{"compound": "RuF adsorbed on Ru/Si-terminated CsCl-type RuSi(110) precovered with 4.1 F per nm²", "system": "0.97 nm² cell", "method": "r²SCAN+rVV10//rev-vdW-DF2", "remark": "the same calculation in rev-vdW-DF2 missed its lab check on clean surfaces", "E_form (ref. Ru(s), HF(g), H2(g)) [eV]": 0.56, "ΔE_ads relative to the clean surface (positive = weaker adsorption) [eV]": -0.21}
{"compound": "an O vacancy near the interface of Al2O3/SiO2 on Si(001)", "system": "2.6 Å into the amorphous SiO2 from interface 4, the lower (001) face of Si against SiO2, at a site bonded to 2 Si, Fermi level at the VBM of Si, against O2 molecules", "method": "r2SCAN", "remark": "one site in one model; not checked against measurements", "formation energy, charge state 0 [eV]": 5.67}